Calculated properties

* hexagonal Mn3ZnC2 in No. 194: r²SCAN unscreened Drude ħω_p 2.77 eV, smallest principal value of unscreened ħω_p 2.71 eV, lowest plasmon excitation energy 12.53 eV, localized surface plasmon resonance quality factor −ε1/ε2 at 633 nm 0.09, solar absorptance αs (opaque) 45 %, luminous transmittance T_lum for a 10 nm thin film 25 %
* monoclinic AuRhS2 in No. 15: r²SCAN NN Au–S separation 2.33 Å, NN Rh–S separation 2.35 Å
* monoclinic Np2O2Br5 in No. 12: r2SCAN+U ΔHf -2.0 eV/atom
* tetragonal AgBiCu2F8 in No. 97: r2SCAN+U absolute local spin moment on Cu including SOC 0.78 Bohr magnetons
* hexagonal Ca3Mg3Zn2 in No. 189: r²SCAN mean Bader effective charge QB of Ca 1.29 e, mean Bader effective charge QB of Mg 0.14 e, mean Bader effective charge QB of Zn -2.13 e
* AuRhSe4 in P2/m: r²SCAN mean atomic volume 22 Å3/atom
* LaMg4Pd2 in Cmmm: r²SCAN Vzz at the La nucleus 6.52 ×10²¹ V/m², EFG asymmetry parameter η at the La site 0.13, magnitude of CQ(La) 32.5 MHz, max. NQR freq. (La) 6.95 MHz, Vzz at the Pd nucleus -7.14 ×10²¹ V/m², EFG asymmetry parameter η at the Pd site 0.09
* tetragonal FePd6Sb in No. 123: r²SCAN Fe 3d electron count per atom (filled states) 6.3, centroid of the occupied Fe 3d PDOS (EF = 0) -4.27 eV, Pd 4d electron count per atom (filled states) 9.4, centroid of the occupied Pd 4d PDOS (EF = 0) -2.90 eV, Sb 5s electron count per atom (filled states) 1.6, centroid of the occupied Sb 5s PDOS (EF = 0) -9.93 eV